DFT results

Ta4Cu2O11 (space group R-3c) by Boltzmann equation in r²SCAN+U -> mean phonon Γ/ω (r2SCAN+U, 300 K) 22.4 %
V3Pb4KO12 (space group P63), temperature: 300 by Boltzmann equation in r²SCAN+U -> mean phonon Γ/ω (r2SCAN+U, 300 K) 15.6 %
Ni5Ba6O15 (space group R32), temperature: 300 by Boltzmann equation in r²SCAN+U -> mean phonon Γ/ω (r2SCAN+U, 300 K) 6.4 %, relative contribution of phonon coherences to the lattice thermal conductivity at 300 K (BTE, r2SCAN+U) 23.10 %
CoNi5Na2O12 (space group P2/m), temperature: 300 by Boltzmann equation in r²SCAN+U -> mean phonon Γ/ω (r2SCAN+U, 300 K) 1.1 %, relative contribution of phonon coherences to the lattice thermal conductivity at 300 K (BTE, r2SCAN+U) 3.95 %
Mn5Lu3O14 (space group R-3m), temperature: 300 by Boltzmann equation in r²SCAN+U -> mean phonon Γ/ω (r2SCAN+U, 300 K) 12.5 %
Ag2Zn2Fe(PO4)3 (space group Cc), temperature: 300 by Boltzmann equation in r²SCAN+U -> mean phonon Γ/ω (r2SCAN+U, 300 K) 3.7 %, relative contribution of phonon coherences to the lattice thermal conductivity at 300 K (BTE, r2SCAN+U) 51.00 %
ZnCuAsO4 (space group R3), temperature: 300 by Boltzmann equation in r²SCAN+U -> mean phonon Γ/ω (r2SCAN+U, 300 K) 8.1 %
Cr3Ni2TlCsO12 (space group P213), temperature: 300 by Boltzmann equation in r²SCAN+U -> mean phonon Γ/ω (r2SCAN+U, 300 K) 7.0 %, fraction of the lattice thermal conductivity from wave-like tunneling at 300 K in r2SCAN with a Hubbard U correction 83 %
NpK2O4 (space group I4/mmm), temperature: 300 by Boltzmann equation in r²SCAN+U -> mean phonon Γ/ω (r2SCAN+U, 300 K) 9.1 %
TaVO4 (space group I41md), temperature: 300 by Boltzmann equation in r²SCAN+U -> mean phonon Γ/ω (r2SCAN+U, 300 K) 1.7 %, relative contribution of phonon coherences to the lattice thermal conductivity at 300 K (BTE, r2SCAN+U) 4.62 %
Tl2Ni2S3O12 langbeinite, temperature: 300 by Boltzmann equation in r²SCAN+U -> mean phonon Γ/ω (r2SCAN+U, 300 K) 6.7 %, fraction of the lattice thermal conductivity from wave-like tunneling at 300 K in r2SCAN with a Hubbard U correction 57 %
NiPbNa2O4 (space group P2/c), temperature: 300 by Boltzmann equation in r²SCAN+U -> mean phonon Γ/ω (r2SCAN+U, 300 K) 2.3 %
Ni17O24 (space group P2/m), temperature: 300 by Boltzmann equation in r²SCAN+U -> mean phonon Γ/ω (r2SCAN+U, 300 K) 1.0 %
V4PbO9 (space group P4/n), temperature: 300 by Boltzmann equation in r²SCAN+U -> mean phonon Γ/ω (r2SCAN+U, 300 K) 1.9 %, relative contribution of phonon coherences to the lattice thermal conductivity at 300 K (BTE, r2SCAN+U) 10.68 %
WAlOF5 (space group I4/m), temperature: 300 by Boltzmann equation in r²SCAN+U -> mean phonon Γ/ω (r2SCAN+U, 300 K) 3.0 %, relative contribution of phonon coherences to the lattice thermal conductivity at 300 K (BTE, r2SCAN+U) 7.54 %